Computed values

Q: What does DFT (r2SCAN) give for Pd8Au2Te (C2/m, No. 12)?
A: The shear modulus is 33.5 GPa, the Young's modulus is 94.0 GPa, the Poisson ratio is 0.40, the density is 13 g/cm³, the hydrostatic bulk modulus is 164 GPa and the universal anisotropy index is 3.4.

Task: estimate the DFT (r2SCAN) result for ScZr2Ni4Ge2Si2 (Immm, No. 71).
Answer: shear modulus 103 GPa, Young's modulus 254 GPa, Poisson ratio 0.24, density 6.89 g/cm³, hydrostatic bulk modulus 161 GPa and universal anisotropy index 0.06

Task: estimate the DFT (r2SCAN) result for Ca3Rh2Zn9 (Immm, No. 71).
Answer: shear modulus 30.1 GPa, Young's modulus 79.1 GPa, Poisson ratio 0.31, density 6.10 g/cm³, hydrostatic bulk modulus 69.1 GPa and universal anisotropy index 0.93

Q: What does r²SCAN+rVV10 give for Zn2P2Se6 (zinc phosphorus triselenide) (R-3, No. 148)?
A: The shear modulus is 18.2 GPa, the Young's modulus is 46.0 GPa, the Poisson ratio is 0.26, the density is 4.86 g/cm³, the hydrostatic bulk modulus is 25.4 GPa and the universal anisotropy index is 4.0.

Q: What does DFT (r2SCAN) give for Sr3LaAg4 (P4/mmm, No. 123)?
A: The shear modulus is 16.2 GPa, the Young's modulus is 42.1 GPa, the Poisson ratio is 0.30, the density is 5.92 g/cm³, the hydrostatic bulk modulus is 35.0 GPa and the universal anisotropy index is 0.07.

Task: estimate the DFT (r2SCAN) result for Pd2AuSb (Fm-3m, No. 225).
Answer: shear modulus 20.5 GPa, Young's modulus 58.6 GPa, Poisson ratio 0.43, density 12.8 g/cm³, hydrostatic bulk modulus 146 GPa and universal anisotropy index 5.8

Q: What does DFT (r2SCAN) give for SnSi(PO4)2 (C2/m, No. 12)?
A: The shear modulus is 60.2 GPa, the Young's modulus is 150 GPa, the Poisson ratio is 0.24, the density is 3.98 g/cm³, the hydrostatic bulk modulus is 82.4 GPa and the universal anisotropy index is 1.2.

Task: estimate the DFT (r2SCAN) result for Ti3Fe3Ge2Si (P-62m, No. 189).
Answer: shear modulus 90.9 GPa, Young's modulus 226 GPa, Poisson ratio 0.25, density 6.52 g/cm³, hydrostatic bulk modulus 148 GPa and universal anisotropy index 0.80

Q: What does DFT (r2SCAN) give for YP2 (P21/c, No. 14)?
A: The shear modulus is 60.7 GPa, the Young's modulus is 148 GPa, the Poisson ratio is 0.22, the density is 4.21 g/cm³, the hydrostatic bulk modulus is 87.0 GPa and the universal anisotropy index is 0.07.

Q: What does DFT (r2SCAN) give for TiTa2Fe3 (P4/mmm)?
A: The shear modulus is 88.8 GPa, the Young's modulus is 229 GPa, the Poisson ratio is 0.29, the density is 11.4 g/cm³, the hydrostatic bulk modulus is 180 GPa and the universal anisotropy index is 0.08.

Task: estimate the DFT (r2SCAN) result for ordered Mg1.5Zn0.5Au (Cmmm, No. 65).
Answer: shear modulus 31.4 GPa, Young's modulus 83.2 GPa, Poisson ratio 0.32, density 8.45 g/cm³, hydrostatic bulk modulus 78.8 GPa and universal anisotropy index 3.8

Task: estimate the DFT (r2SCAN) result for Ti3RuO8 (Immm, No. 71).
Answer: shear modulus 110 GPa, Young's modulus 286 GPa, Poisson ratio 0.30, density 4.91 g/cm³, hydrostatic bulk modulus 241 GPa and universal anisotropy index 1.6

Q: What does DFT (r2SCAN) give for HfIr2Pt (P4/mmm)?
A: The shear modulus is 171 GPa, the Young's modulus is 428 GPa, the Poisson ratio is 0.25, the density is 20.3 g/cm³, the hydrostatic bulk modulus is 287 GPa and the universal anisotropy index is 0.30.

Q: What does DFT (r2SCAN) give for ZrVMn (Imma, No. 74)?
A: The shear modulus is 58.5 GPa, the Young's modulus is 148 GPa, the Poisson ratio is 0.26, the density is 6.57 g/cm³, the hydrostatic bulk modulus is 104 GPa and the universal anisotropy index is 0.26.

Task: estimate the DFT (r2SCAN) result for Hf3NbC4 (Cmmm, No. 65).
Answer: shear modulus 208 GPa, Young's modulus 494 GPa, Poisson ratio 0.19, density 11.6 g/cm³, hydrostatic bulk modulus 264 GPa and universal anisotropy index 0.02

Task: estimate the DFT (r2SCAN) result for Y2ZnS4 (Pnma, No. 62).
Answer: shear modulus 29.5 GPa, Young's modulus 77.6 GPa, Poisson ratio 0.32, density 3.67 g/cm³, hydrostatic bulk modulus 70.1 GPa and universal anisotropy index 0.03

Q: What does DFT (r2SCAN) give for SrAg2Al2 (P4/nmm, No. 129)?
A: The shear modulus is 23.5 GPa, the Young's modulus is 62.7 GPa, the Poisson ratio is 0.33, the density is 5.40 g/cm³, the hydrostatic bulk modulus is 63.0 GPa and the universal anisotropy index is 1.2.

Task: estimate the DFT (r2SCAN) result for Pt2Sc2O7 (Fd-3m, No. 227).
Answer: shear modulus 116 GPa, Young's modulus 297 GPa, Poisson ratio 0.28, density 8.20 g/cm³, hydrostatic bulk modulus 226 GPa and universal anisotropy index 0.02

Q: What does r²SCAN+rVV10 give for Hg2TeBr3 (P21/c)?
A: The shear modulus is 8.3 GPa, the Young's modulus is 22.1 GPa, the Poisson ratio is 0.33, the density is 6.92 g/cm³, the hydrostatic bulk modulus is 20.1 GPa and the universal anisotropy index is 0.72.

Q: What does DFT (r2SCAN) give for FeCo6Ga5 (Cmmm, No. 65)?
A: The shear modulus is 94.3 GPa, the Young's modulus is 241 GPa, the Poisson ratio is 0.28, the density is 9.01 g/cm³, the hydrostatic bulk modulus is 181 GPa and the universal anisotropy index is 0.77.

Task: estimate the DFT (r2SCAN) result for Ti2PdCu (P4/mmm, No. 123).
Answer: shear modulus 53.9 GPa, Young's modulus 144 GPa, Poisson ratio 0.34, density 7.46 g/cm³, hydrostatic bulk modulus 145 GPa and universal anisotropy index 1.5

Task: estimate the DFT (r2SCAN) result for La3O3Se (R-3, No. 148).
Answer: shear modulus 43.2 GPa, Young's modulus 111 GPa, Poisson ratio 0.28, density 5.88 g/cm³, hydrostatic bulk modulus 83.7 GPa and universal anisotropy index 0.11

Q: What does DFT (r2SCAN) give for La2CuGa7 (P4mm, No. 99)?
A: The shear modulus is 42.2 GPa, the Young's modulus is 107 GPa, the Poisson ratio is 0.27, the density is 6.99 g/cm³, the hydrostatic bulk modulus is 79.1 GPa and the universal anisotropy index is 0.48.

Task: estimate the DFT (r2SCAN) result for SnIrSe (P21/c, No. 14).
Answer: shear modulus 79.8 GPa, Young's modulus 199 GPa, Poisson ratio 0.25, density 10.6 g/cm³, hydrostatic bulk modulus 131 GPa and universal anisotropy index 0.37